First-principles data

| Compound | Space group | System | Theory | Remark | Result |
|---|---|---|---|---|---|
| α-cristobalite SiO2(101) slab with single (Q3) silanols at a coverage of 4.9 nm⁻² | - | C atom (in C6H18N3Zr; bonded to 3 H and C; one of 2 alike) of the adsorbed product of the step O-Zr(NEtMe)3* + NH3 → O-Zr(NH2)(NEtMe)2* + HNEtMe (earlier: Zr(NEtMe)4 binds at O-H and loses NEtMe as HNEtMe), adsorbate coverage of 0.61 per nm² | HSE06 ΔSCF on r2SCAN+rVV10 geometries | not checked against measurements; the product may have lower forms | shift in C 1s core-electron binding energy from that of C bonded to 3 H and C in gas-phase Zr(NEtMe)4 -0.29 eV |
| the second transition state in the aqueous cleavage of the Si-H bond of SiH2(GeH3)-H (a cluster model of SiGe) by water (helped by NH3) | - | 3 further explicit waters, etchant at 1 mol/L, associative path; at this point: Si-H breaks and H transfer | ωB97M-V/SMD//B3LYP-D4 | - | Wiberg bond index (WBI) for the Si-H bond to the departing group 0.30; IAO partial charge of the central Si 0.77 e; IAO charge on the leaving H -0.28 e |
| HfSiO4 | I41/amd | nearest-neighbor P_Si–Y_Hf pair, q = 0, C2v | r2SCAN | - | ⟨d(P–O)⟩ over 4 O neighbors of the defect P 1.537 Å; total spin moment m_spin 0 Bohr magnetons |
| bare Cu2O (111) substrate | - | N atom (bonded to 2 C and Si) of intact adsorbed SiMe2(NMe2)2, adsorbate coverage of 0.81 per nm² | r2SCAN on r2SCAN+rVV10 geometries | another termination may be more stable; the surface is metastable, as it has a lower form | ground-state Bader charge of N -1.55 e; q_Bader(N) with the core hole (hole charge included) -1.33 e; adsorbate Bader electron gain in the core-hole state (overstates charge transfer) 0.13 |
| [AsO3(C6H5O2)]2- (solvent: water) | - | tetrahedral, singlet, ligand bound by 1 phenolic O, protonated at phenolic O; ligand, in any protonation state: catecholate | B3LYP-D4/C-PCM with 12 explicit outer waters | - | ⟨r(As–O_phenolic)⟩ 1.832 Å; average As–O(oxo) bond length 1.682 Å; no. of H-bonds donated to outer H₂O 0.00; number of solute–outer water hydrogen bonds with the solute as acceptor 8 |
| β-Si3N4 | - | nearest-neighbor Hf_Si–P_Si pair, charge 0, spin 1/2, about C1 symmetry, nucleus: Hf with 5 N at 1.99 to 2.71 Å, part of the defect and with the most spin | PBEsol on HSE06 geometries | this charge is never the stable one | net unpaired spin inside the atomic Voronoi polyhedron 0.338 electrons |
| hydroxyl-terminated wurtzite ZnO(0001) with bridging OH at a surface density of 5.6 nm⁻² | - | surface Zn atom (bonded to 4 O; 1.2 Å below the adsorbate-free surface's top heavy atom; one of 3 alike) beside reacted SiHCl3 (split into Cl2HSi (on O) and Cl (on Zn)), adsorbate coverage of 0.92 per nm² | r2SCAN+rVV10 | the slab has an unscreened polarization field; other products may be lower | length of the shortest zinc–oxygen bond 1.97 Å; Zn-O bond length (max) 2.11 Å |
| aluminum and vanadium co-doped ZrO2, monoclinic P21/c polymorph, 3.12% and 3.12% of cation sites respectively | - | fully relaxed, single Zr30AlVO64 SQS | HSE06 on r2SCAN+rVV10 geometries | not checked against measurements | calculated E_gap (counting any defect levels) 3.2 eV |
| TiO2(001) (anatase, hydroxylated, terminal OH at 4.7 nm⁻²) | - | surface Ti atom (bonded to 6 O; 1.5 Å below the adsorbate-free surface's top heavy atom) beside intact adsorbed SiF4, adsorbate coverage of 0.78 per nm² | HSE06 ΔSCF on r2SCAN+rVV10 geometries | its lab check passed, but had no case like this; the real surface's full reconstruction is left out; less sure for a transition metal in a compound | binding energy offset of the titanium 2p3/2 photoemission peak from the substrate's own peak -0.12 eV |
| Al2SiO5/GaN(0001) interface | - | N dangling bond (backed by three Ga) (charge -1; 1.1 Å into the GaN from the interface at the N face (000-1) of GaN; nearest its centre are N at 0.0 Å, Ga at 1.8 Å and Ga at 1.9 Å) in a stack | PBEsol on HSE06 geometries | atoms' shifts narrowly missed their lab check; one small model of the interface | mean initial-state N 1s core-level shift (CLS) in binding energy due to the defect for 2 atoms at 3.1 Å from its centre (higher in value of 2 inequivalent sets there) -0.46 eV; mean defect-induced chemical shift of the nitrogen 1s binding energy (initial state, 2 atoms, lower-valued of 2 environments at 3.2 Å from the defect centre) -0.43 eV; defect-induced N 1s XPS binding energy shift in the initial-state approximation for the one atom of the higher-valued of 2 types located 3.2 Å from the center of the defect -0.37 eV; defect-induced initial-state ΔE_B(N 1s) for one atom at a distance of 3.3 Å from the defect center -0.40 eV; mean initial-state O 1s core-level shift (CLS) in binding energy due to the defect for 2 atoms at 3.4 Å from its centre -0.51 eV; defect-induced initial-state ΔE_B(Al 2p) for one atom at a distance of 3.5 Å from the defect center -0.46 eV |
| melt-quenched amorphous InGaZnO4 (quench rate 3 K/ps) | - | O atom (bonded to 1 In, 1 Ga and 1 Zn; 3.62 Å from the defect) at interstitial H (charge +1; as a hydroxyl; nearest metals Zn at 2.3 Å, Zn at 2.4 Å, Zn at 2.5 Å, Ga at 2.6 Å and In at 2.9 Å) | r2SCAN | such values missed their lab check; a learned potential made the glass; includes a lasting rearrangement of the glass | ¹⁷O quadrupole coupling constant (C_Q) 2.90 MHz; η (EFG) 0.11 |
| 2H-AlN | - | Mn_Al, charge +2, spin 1, about C3v symmetry, nucleus: Al with 4 N at 1.89 Å, 5.02 Å from the atom with the most spin | PBEsol on HSE06 geometries | the isotropic part lacks core polarization | isotropic hyperfine parameter a for ²⁷Al -0.48 MHz; ²⁷Al anisotropic hyperfine constant b (A∥ = a + 2b) 0.15 MHz |